Computed values

According to HSE06+D3, monoclinic Nb2Re2S7Te (No. 6) (+0.5% uniaxial deformation along [010]) has a calculated bandgap energy of 1.08 eV.

According to DFT-PBEsol, orthorhombic Ag2BaO3SeSi (No. 35) (-2% equibiaxial strain in (100)) has a volume of 17.1 Å3/atom.

At the PET-OMat-S (machine-learned potential) level, Rh3Ni3Cu2Al8 (P4/mmm) shows an elastic constant C44 of 106.5 GPa, a Poisson's ratio (Voigt–Reuss–Hill average) of 0.318, an isotropic aggregate VP of 6.054 km/s, a polycrystalline shear wave velocity of 3.130 km/s and a Debye temperature ΘD from the average sound velocity of 444.4 K.

At the DFT-r2SCAN level, monoclinic Pd3RuTe6 (No. 8) (remark: doubtful: it includes the strain energy of another functional's geometry) shows an enthalpy of formation of -0.19 eV/atom.

At the PET-OMAD-S (machine-learned potential) level, Nb6MoRu (I4/mmm) (+2.4% shear strain between [110] and [001]) shows a strain energy Es of 1.305 meV atom⁻¹ and a shear stress τ of 1.045 GPa.

According to DFT-HSE06, In2Al3PAs4 (Imm2) (+3% biaxial strain in the (001) plane, other dimensions held) has a calculated bandgap energy of 1.55 eV.

At the DFT-HSE06 level, monoclinic Cu2GeSTe3Zn (No. 8) (-1.2% equibiaxial strain in (001)) (remark: doubtful) shows a calculated Eg^dir of 0.690 eV.

At the DSH level, orthorhombic AgHgIS (No. 51) (+0.8% equibiaxial strain in (001)) shows a calculated Eg^dir of 2.770 eV.